{"formula": "YZnMgSi2", "sg": "Pmmm", "xc": "optB88-vdW", "density of electronic states g(E) within roughly 0.4 eV on either side of the Fermi level [states/eV per atom]": 0.334}
{"formula": "HgCd4S4Te", "sg": "Imm2", "xc": "PET-OMat-S (machine-learned potential)", "frequency of the lowest Γ-point optical mode (negative values denote imaginary frequencies) [cm^-1]": 26.81}
{"formula": "In2Sc2YN5", "sg": "I4/mmm", "xc": "SOGGA11", "heat of formation [eV per atom]": -0.89}
{"formula": "In5AlAs3Bi3", "sg": "P3m1", "case": "-3% uniaxial strain along [11-20], other dimensions held", "xc": "r2SCAN", "strain energy per atom [meV/atom]": 7.334, "tension-positive uniaxial stress [GPa]": -2.473}
{"formula": "HfSc2O2", "sg": "Immm", "case": "on the lattice of Sc2HfN2", "xc": "r2SCAN", "density of electronic states g(E) within roughly 0.2 eV on either side of the Fermi level [states/eV per atom]": 0.675}
{"formula": "Rb2K2SeTe", "sg": "R3m", "xc": "AM05", "remark": "doubtful: it includes the strain energy of another functional's geometry", "heat of formation [eV per atom]": -1.00}
{"formula": "nickel diarsenide (NiAs2)", "sg": "C2/c", "xc": "r2SCAN", "bulk modulus B [GPa]": 89}
{"formula": "Mn2B", "sg": "I4/mcm", "case": "+2% biaxial strain in the (100) plane", "xc": "HSEsol", "frequency of the lowest Γ-point optical mode (negative values denote imaginary frequencies) [cm^-1]": -117.5}
{"formula": "ScY3S8", "sg": "P1", "xc": "PBEsol", "bulk modulus B [GPa]": 79}
{"formula": "TiBaAs2O8", "sg": "P-3", "xc": "PBEsol", "remark": "doubtful", "harmonic mean of the directional hole effective masses [m₀]": 1.884}
{"formula": "scheelite-type scandium vanadate", "sg": "I41/a", "case": "+1.5% biaxial strain in the (001) plane, other dimensions held", "xc": "r2SCAN+D3(BJ)", "frequency of the lowest Γ-point optical mode (negative values denote imaginary frequencies) [cm^-1]": 182.0, "average electronic part of the relative permittivity": 5.515, "long-wavelength refractive index n_∞ averaged over polarisation directions": 2.349, "birefringence (n_e − n_o)": -0.163}
{"formula": "Cs3K3Br2ClI3", "sg": "Cm", "xc": "r2SCAN", "V/N [Å³ per atom]": 45.5}